Computed values

alpha-Al$_{2}$O$_{3}$ in R$\bar{3}$c, Ir$_{Al}$, charge-neutral | PBEsol | smallest eigenvalue of the on-site force-constant matrix of Ir: 43.0 eV/Å² | middle eigenvalue of the on-site force-constant matrix of Ir: 46.5 eV/Å² | on-site force constant of Ir along the stiffest direction: 46.5 eV/Å²